Computed values

Formula	System	Theory	Remark	Mean F-Si bond length for added F bonded to 1 Si [Å]
rearranged model of free-OH-bearing amorphous SiO2 with HF adsorbed at an areal density of 0.7 nm⁻²	1.45 nm² cell	r²SCAN+rVV10	a rebuilt layer, which a real surface needn't reach; one patch of a glass that a learned potential made	1.568